r2SCAN predicts that Ga4AlP5 (Imm2) has a hole mass (harmonic mean over directions) of 0.253 m_e.
HSEsol gives SrZrSi2O7 (C2) ((001)-plane biaxial strain: -1%) a calculated band gap of 6.5 eV.
PET-OMat-S (machine-learned potential) gives NbRu2Cu (P4/mmm) a bulk modulus of 217 GPa.
PBEsol gives Nb2FePtSn2 (I-42d) a calculated band gap of 0.5 eV.
PBEsol predicts that MgRh2PdB (P4/mmm) has an elastic constant C33 of 347.3 GPa, an elastic constant C44 of 52.43 GPa, a Drude plasma energy (mean over directions) of 3.819 eV, a Drude plasma energy (in the basal plane) of 3.911 eV, a Drude plasma energy (along c) of 3.627 eV and a resistivity times mean free path, ρλ (mean over directions) of 10.50 10⁻¹⁶ Ω m².
HSE06 gives Sr3S2Te (P-3m1) a calculated band gap of 2.4 eV.
r2SCAN predicts that NbSi2C3 (I-4m2) (remark: doubtful) has a phonon-limited resistivity at 300 K of 137 μΩ cm.
PET-MAD-S 1.6 (machine-learned potential) gives In2B4As3Sb3 (P3m1) an elastic constant C44 of 35.23 GPa, a Poisson's ratio (Hill average) of 0.259, a Vickers hardness (empirical estimate) of 7.063 GPa, a longitudinal speed of sound in a polycrystal of 4.959 km/s, a transverse speed of sound in a polycrystal of 2.828 km/s and an elastic Debye temperature of 342.4 K.